With HSE, we obtain for KCdInCl6 (P312) (on the lattice of RbCdInCl6) an electron effective mass of 0.58 m_e.
With TM, we obtain for MgCd2HgTe4 (P3m1) a formation energy of -0.39 eV/atom.
With LDA, we obtain for AlB2-type zirconium diboride a calculated band gap of 0.00 eV.
With GFN1-xTB (tight binding), we obtain for InAl4BAs6 (P3m1) (remark: without LO-TO splitting) a highest zone-center phonon of 605 cm-1.
Calculations on MgCdZnSe3 (P6_3mc) with GGA-PBEsol yield a hole mass (harmonic mean over directions) of 0.314 m_e, a shear modulus (Hill average) of 17.45 GPa, a Young's modulus (Hill average) of 47.25 GPa, an elastic constant C11 of 77.57 GPa and an elastic constant C12 of 43.68 GPa.
With PET-OMat-S (machine-learned potential), we obtain for Sc3P2Bi (P6_3/mmc) an elastic constant C44 of 56.68 GPa, a Poisson's ratio (Hill average) of 0.267, a longitudinal speed of sound in a polycrystal of 5.064 km/s, a transverse speed of sound in a polycrystal of 2.856 km/s and an elastic Debye temperature of 341.4 K.
Calculations on Ti6Al2O (P-3m1) (at 3 GPa) with HSE yield a calculated band gap of 0.00 eV.
Calculations on Sn5STe4 (Imm2) with HSE yield a calculated smallest direct gap of 0.374 eV.
Calculations on Mg2FePtO6 (R-3) with r²SCAN yield a formation energy of -1.75 eV/atom.
Calculations on RbIn2TiCl6 (R3) with PBEsol+SOC yield a magnetic moment of 0.10 μB/atom.
With r²SCAN, we obtain for L12 AgCu3 (Pm-3m) a bulk modulus of 141 GPa.
Calculations on AuS (P63/mmc) with PBEsol+D3(BJ) yield a formation energy of 0.17 eV/atom.
With HSE, we obtain for NaSr2Fe2N3 (C2/c) (-4.5% uniaxial strain along [100], other dimensions held) a magnetic moment of 0.00 μB/atom.
With GGA-PBEsol, we obtain for HfTa2Se4 (C2/m) (on the lattice of TiTa2Se4) a density of states within about 0.2 eV of the Fermi level of 0.615 states/eV per atom.
Calculations on vanadium digermanide (VGe2) (P6_222) with r2SCAN+rVV10 yield a formation energy of -0.17 eV/atom.
With HSE, we obtain for CuAgBiF8 (Cm) (-0.75% uniaxial strain along [100]) a largest spin moment on one atom of 0.810 μB.